tritin tetroxide (P2<sub>1</sub>/c), +1.5% biaxial strain in the (100) plane | rev-vdW-DF2 | strain energy 2.923 meV/atom | mean in-plane stress (negative in compression) 2.040 GPa
Sr<sub>2</sub>LuBiO<sub>6</sub> (C2/m), +1.6% biaxial strain in the (010) plane, other dimensions held | PET-OMat-S (machine-learned potential) | strain energy 6.982 meV/atom | mean in-plane stress (negative in compression) 4.476 GPa
C10HgMn2O10 (P-1), +1.5% biaxial strain in the (010) plane | r²SCAN+rVV10 | strain energy 0.436 meV/atom | mean in-plane stress (negative in compression) 0.323 GPa
Sr<sub>3</sub>Ag<sub>2</sub>Zn<sub>2</sub>P<sub>4</sub> (P-3m1), +1.2% biaxial strain in the (10-10) plane | PET-OMat-S (machine-learned potential) | strain energy 2.353 meV/atom | mean in-plane stress (negative in compression) 1.340 GPa
SiGeS<sub>4</sub> (I-4), -3% biaxial strain in the (100) plane, other dimensions held | DFT-PBEsol | strain energy 11.39 meV/atom | mean in-plane stress (negative in compression) -2.544 GPa
BaSrY<sub>2</sub>O<sub>5</sub> (P-1), -1.5% biaxial strain in the (001) plane | DFT-r2SCAN | strain energy 4.021 meV/atom | mean in-plane stress (negative in compression) -2.465 GPa
Si<sub>4</sub>CSn<sub>3</sub> (Pmm2), +1% biaxial strain in the (001) plane | PET-MAD-S 1.6 (machine-learned potential) | strain energy 1.573 meV/atom | mean in-plane stress (negative in compression) 1.138 GPa
PtPd<sub>5</sub>As (P4/mmm), -0.75% biaxial strain in the (001) plane | MACE-MPA-0 (machine-learned potential) | strain energy 1.010 meV/atom | mean in-plane stress (negative in compression) -1.367 GPa
InAl<sub>3</sub>Sb<sub>2</sub>As<sub>2</sub> (R3m), -2.25% biaxial strain in the (0001) plane | DFT-r2SCAN | strain energy 11.59 meV/atom | mean in-plane stress (negative in compression) -3.091 GPa
Hf<sub>4</sub>Nb<sub>4</sub>Mo (I4/mmm), +2.4% uniaxial strain along [100] | PET-OMAD-S (machine-learned potential) | strain energy 2.739 meV/atom | stress along the uniaxial loading direction (positive for tension) 2.018 GPa
Pd<sub>9</sub>NiAg<sub>2</sub> (P4/mmm), -3% biaxial strain in the (001) plane | EAM (force field) | strain energy 13.37 meV/atom | mean in-plane stress (negative in compression) -5.223 GPa
K<sub>2</sub>CdSiTe<sub>4</sub> (I-42m), +2% biaxial strain in the (110) plane | PET-MAD-S 1.6 (machine-learned potential) | strain energy 3.849 meV/atom | mean in-plane stress (negative in compression) 0.881 GPa